Simulation summary

compound & space group & case & method & remark & density of states within about 0.2 eV of the Fermi level [states/eV per atom] \\
\hline
trigonal TiTaAlC & P3̄m1 & (112̄0)-oriented surface, 4.6 Å slab & DFT (PBE) & - & 0.667 \\
orthorhombic TlIn & Imma & (110)-oriented surface, 8.4 Å slab & DFT (PBE) & doubtful & 0.610 \\
tetragonal Pd₄Se & P4̄2₁c & (001)-oriented surface, 5.6 Å slab & DFT (PBE) & - & 0.831 \\
orthorhombic ZrSi₂ & Cmcm & (001)-oriented surface, 3.7 Å slab & DFT (PBE) & - & 0.556 \\